Computed values

- LaRh3Be2 in P6/mmm: DFT-r2SCAN density 8.75 g/cm³, energy above competing phases -3 meV/atom, states at Fermi level 0.41 per eV per atom
- VCrF<sub>4</sub> in C2/m, no. 12: DFT-r2SCAN largest atomic moment 3.10 μB, magnetisation 0.00 T, lead of parallel spins over the best other order -3 meV per magnetic atom
- lead selenite (PbSeO<sub>3</sub>) in P4<sub>1</sub>, no. 76: DFT-r2SCAN density 6.86 g/cm³, energy above competing phases 16 meV/atom, cohesive energy 3.87 eV/atom; vs observed: PbSeO3 (monoclinic, P21/m): density 7 g/cm³ (298 K)
- LuLiO<sub>2</sub> in P2<sub>1</sub>/m, no. 11: DFT-HSE06 volume 12.8 Å³/atom
- AcSbTe in Pnma, no. 62, pair: Sb Te: PET-MAD, in a cluster expansion on structures that the potential relaxed and DFT didn't disordering temperature by a learned potential's cluster expansion 3299 K, share of antisites at 1000 K by a learned potential's cluster expansion 0.6 %, ordering energy by a learned potential's cluster expansion 133 meV per atom
- Rb9Mn2Te4Cl5 in I4/mmm: r2SCAN+rVV10 density 3.42 g/cm³, energy above competing phases 37 meV/atom, cohesive energy 3.19 eV/atom
- cesium fluoride (CsF) in F-43m, no. 216: DFT-r2SCAN bulk modulus 17 GPa; vs observed: CsF (NaCl structure, Fm-3m): bulk modulus 23.5 GPa (298 K, adiabatic)
- Zr2BSe2 in P-3m1: r2SCAN+rVV10 net magnetic moment 0.00 μB/atom
- PtBaSi<sub>3</sub> in I4mm, no. 107: DFT-r2SCAN density 7.01 g/cm³, energy above competing phases 6 meV/atom, states at Fermi level 0.32 per eV per atom
- InLi<sub>3</sub> in Fm-3m, no. 225: DFT-r2SCAN formation energy -0.28 eV/atom
- cesium magnesium fluoride (CsMgF<sub>3</sub>) in P6<sub>3</sub>/mmc, no. 194: DFT-r2SCAN volume 17.8 Å³/atom
- PtRb<sub>2</sub>Te<sub>2</sub> in Immm, no. 71: DFT-PBE net magnetic moment 0.00 μB/atom